{"compound": "Mg2TiSiN4", "space_group": "Pmn21", "method": "PBEsol", "computed Eg [eV]": 2.65}
{"compound": "Ag₃TiF₇", "space_group": "Cm", "method": "AM05", "computed Eg [eV]": 1.23}
{"compound": "Au₄CuAg₄", "space_group": "I-42m", "system": "lattice parameters set to Au₄CuIn₄ values", "method": "PBEsol", "near-Fermi-level density of states (DOS, window half-width ≈ 0.2 eV) [states/eV per atom]": 0.284}
{"compound": "HgMg3STe3", "space_group": "R3m", "method": "r²SCAN", "heat of formation [eV atom⁻¹]": -0.93}
{"compound": "MgCdZn2S4", "space_group": "I-42m", "system": "+0.75% biaxial strain in the (001) plane", "method": "PBEsol", "atomic volume [Å³ per atom]": 21.4}
{"compound": "CaAgAsS₄", "space_group": "I-4", "method": "HSE06", "mass per unit volume [g/cc]": 2.936, "mean nearest-neighbour (NN) spacing [Å]": 2.307, "cell length a [Å]": 6.557, "unit-cell edge length c [Å]": 9.237, "mean distance between the calcium site and the 4 closest atoms [Å]": 2.766}
{"compound": "PbMn₅S₆", "space_group": "P3m1", "method": "PBEsol", "computed Eg [eV]": 0.00}
{"compound": "C6Br6", "space_group": "P21/c", "system": "+0.75% biaxial strain in the (100) plane", "method": "r²SCAN+D3(BJ)-ATM+SOC", "effective mass of electrons [m0]": 0.66}
{"compound": "CaMg5GaSn", "space_group": "C2/c", "method": "r²SCAN", "heat of formation [eV atom⁻¹]": -0.23}
{"compound": "Cd3Dy", "space_group": "I4/mmm", "system": "+2.4% uniaxial strain along [110], other dimensions held", "method": "PBEsol", "mean nearest-neighbour (NN) spacing [Å]": 3.089, "smallest first-neighbour distance of dysprosium [Å]": 3.089, "longest Dy bond length in the first coordination shell [Å]": 3.089}
{"compound": "Zr₂TiSi₂", "space_group": "P4/mbm", "method": "r²SCAN", "heat of formation [eV atom⁻¹]": -0.90}
{"compound": "Hg₃HfSe₂Br₆", "space_group": "P2₁/c", "method": "HSE06", "atomic volume [Å³ per atom]": 32.1}